Calculated properties

- MoOF4(ads) on O-precovered Mo(110) with an O areal density of 10.7 × 10^14 cm⁻², 1.12 nm² cell: rev-vdW-DF2 (remark: this method missed its lab check on clean surfaces; the layer rearranges into a higher form than its reference, and a lower one may exist; an adsorbed state may be short-lived; it may split as it lands; the layer has a lower arrangement that the search missed) coverage-induced change in adsorption energy from the clean surface (positive if weaker) 1.98 eV